{"formula": "uncovered (0001) face of cobalt", "case": "surface Co atom (bonded to 9 Co, and to Al of the adsorbate; 0.2 Å above the adsorbate-free surface's top heavy atom; one of 2 alike) beside the adsorbed product of the step AlHMe2 → AlMe2* + H*, at a coverage of 1.19/nm²", "xc": "RPBE ΔSCF on r2SCAN+rVV10 geometries", "remark": "its lab check passed, but had no case like this; the product may have lower forms; about the mean of a spin-split line", "XPS chemical shift of Co 2p3/2 from the substrate component [eV]": -0.13}